| formula | space group | case | functional | remark | result |
|---|---|---|---|---|---|
| Nb5Fe | Cmmm | using the V5Fe cell parameters | PBEsol | - | mean density of states in a window of roughly ±0.2 eV centred on E_F 0.586 states/eV per atom |
| Ta3VRh4 | I4/mmm | - | r2SCAN | - | density 13.82 g/cm³; avg. NN distance r_NN 2.751 angstrom; unit-cell parameter a 5.652 angstrom; cell length c 7.565 angstrom; mean interatomic distance between vanadium and its 12 nearest neighbouring atoms 2.776 angstrom; mean interatomic distance between tantalum and its 12 nearest neighbouring atoms 2.776 angstrom |
| Ta2Si (ditantalum silicide) | I4/mcm | -1.2% [100] uniaxial strain | r2SCAN | - | volume per atom 15.9 Å³/atom |
| Rb2SrCdCl6 | Fm-3m | - | optB88-vdW | - | shear modulus (VRH average) 11.18 GPa; isotropic Young's modulus in the Voigt–Reuss–Hill (VRH) scheme 29.69 GPa; single-crystal elastic constant C11 58.82 GPa; single-crystal elastic constant C12 13.64 GPa; single-crystal elastic constant C44 6.69 GPa |
| Si7C5 | P31m | - | r2SCAN | - | harmonic average of the effective mass of holes over crystal directions 0.556 m0; shear modulus (VRH average) 157.8 GPa; isotropic Young's modulus in the Voigt–Reuss–Hill (VRH) scheme 370.2 GPa; largest normal-mode wavenumber at the simulation cell's Brillouin-zone center 809.7 cm^-1; ΔH_mix from the P63/mmc end members Si and C -99.30 meV per atom; polycrystalline Poisson's ratio ν (Hill average) 0.173 |
| CoO (cobaltous oxide) | Cmc2_1 | - | HSEsol | doubtful: it relaxed to a cell whose proportions differ from the given one's by over 8% | net magnetization 0.00 Bohr magnetons per atom |
| MgRh2O6 | P-31m | - | r2SCAN | - | bulk modulus B_0 134 GPa |
| CuGa2Te4 | P-42m | - | PBEsol | - | lowest optical-branch frequency at the BZ center (negative for an imaginary mode) 55.17 cm^-1 |
| BaAgZn6 | P4/mmm | - | HSE06 | - | ΔH_f -0.06 eV per atom |
| Y4C3 | I-43d | - | HISS | - | calculated minimum vertical band gap 1.463 eV; harmonic average of the effective mass of holes over crystal directions 0.250 m0 |
| Hf2TaS3Te3 | P3m1 | - | r2SCAN+rVV10 | - | ΔH_f -1.17 eV per atom |
| RbKO | R-3m | - | PET-OMat-S (machine-learned potential) | doubtful: it relaxed to a cell whose proportions differ from the given one's by over 8% | volume per atom 25.5 Å³/atom |
| ordered Mg0.25Cd0.75S0.5Se0.5 | Fmm2 | - | rMGGAC | - | harmonic average of the effective mass of holes over crystal directions 0.517 m0 |
| Ba2Sn3O8 | C2/m | +1.5% biaxial strain in the (001) plane | r2SCAN+D3(BJ)-ATM | - | volume per atom 16.3 Å³/atom |
| Ti2NiAl3 | P3m1 | - | LDA | - | calculated E_gap 0.00 eV |
| MgZrNi2 | Fm-3m | +1.5% shear strain between [001] and [110] | r2SCAN | without LO-TO splitting | top zone-centre optical mode 305 cm^-1 |
| ordered Cs0.5K0.5MgSb0.25P0.75 | I4mm | - | HSE06 | - | calculated minimum vertical band gap 1.917 eV |
| BaCu3Si | R3m | - | LDA | - | volume per atom 18.3 Å³/atom |
| ordered Sn0.5Si0.5PbO4 | Immm | - | SevenNet-l3i5 (machine-learned potential) | doubtful: the cell is unstable against strain in DFT | bulk modulus B_0 146 GPa |
| BiAlO3 | Cm | - | LDA | - | ΔH_f -2.28 eV per atom |
| RuRhGa2 | Fm-3m | - | r2SCAN | - | mean density of states in a window of roughly ±0.2 eV centred on E_F 0.257 states/eV per atom; Drude ħω_p (rms average over x, y and z) 6.256 eV; mean ρ_0 × λ over crystal directions 11.31 10⁻¹⁶ Ω m² |
| Ca3AsIBr2 | P4/mmm | - | HSE06 | - | calculated E_gap 2.26 eV |
| MgSc2SnO6 | R3 | at 4 GPa | r2SCAN | - | ε_s 13.2 |
| ZnCo3N | Pm-3m | - | r2SCAN | - | net magnetization 0.72 Bohr magnetons per atom |
| Cs2CdZn2O4 | C2/m | - | HSE06 | - | calculated E_gap 2.71 eV |
| Hg6S2Te3Se | P1 | - | Stillinger-Weber (force field) | - | volume per atom 29.6 Å³/atom |
| Mg4S5O3 | R3 | - | PBEsol | - | volume per atom 14.7 Å³/atom |
| ordered Ga0.5Al0.5P0.5As0.5 | R3m | - | GFN1-xTB (tight binding) | - | volume per atom 22.2 Å³/atom |
| Pb3CdS2Se2 | R3m | +1.2% shear strain between [11-20] and [1-100] | PET-MAD-S 1.6 (machine-learned potential) | - | strain energy per atom 0.156 meV per atom; shear stress 0.183 GPa |
| ZnBi2F8 | C2/m | - | SevenNet-l3i5 (machine-learned potential) | - | volume per atom 14.9 Å³/atom |
| InGaAlN3 | P3m1 | 2.5 GPa | HSE06 | - | calculated E_gap 2.00 eV |
| CsH2I | Pmmn | +0.8% isotropic strain within the (001) plane | PBEsol | - | calculated minimum vertical band gap 4.355 eV |